First-principles data

| Formula | Symmetry | System | Theory | V/N [Å^3/atom] |
|---|---|---|---|---|
| monoclinic Hf₂WSiO₈ | Pm | under an applied pressure of 4.5 GPa | vdW-DF-C09 | 10.8 |
| HfNiGe2Si2 | C2 | - | PET-OMat-S (machine-learned potential) | 15.7 |
| trigonal VLiOS | P3m1 | - | DFT (PBEsol) | 11.0 |
| trigonal intermetallic MoW | P3m1 | - | DFT (PBEsol) | 15.9 |